Formula & Space group & System & Method & Remark & Result \\
\hline
Co5CuTi6 & Cmmm, no. 65 & -2% biaxial strain in the (100) plane & DFT (r2SCAN) & doubtful & E_strain 10.38 meV/atom; mean in-plane normal stress in the tension-positive convention -6.325 GPa \\
Fe5CoPd2Ni2 & P4/mmm, no. 123 & -1% biaxial strain in the (001) plane & hybrid DFT (HSE06) & doubtful: it relaxed to a cell whose proportions differ from the given one's by over 8% & calculated electronic band gap 0.00 eV \\
PbAu2GeO4 & I222, no. 23 & - & DFT (PBEsol) & - & average volume per atom 16.1 Å^3/atom \\
InSnP & I4mm, no. 107 & - & DFT (r2SCAN) & - & formation energy 0.21 eV/atom \\
KB2AsO6 & R-3, no. 148 & - & RPA@r2SCAN & - & formation energy -2.16 eV/atom \\
carbon ditelluride (CTe2) & Pbcn, no. 60 & - & PET-MAD-S 1.6+D3(BJ) (machine-learned potential) & without LO-TO splitting & maximum zone-center phonon frequency (no LO-TO splitting) 1097 cm⁻¹ \\
Sn3ZrO & Pm-3m & - & DFT (r2SCAN) & - & average volume per atom 20.4 Å^3/atom \\
YLuZr6Cu4 & I4mm & - & MACE-MPA-0 (machine-learned potential) & - & lowest zone-centre optic mode frequency (negative when imaginary) 42.45 cm⁻¹ \\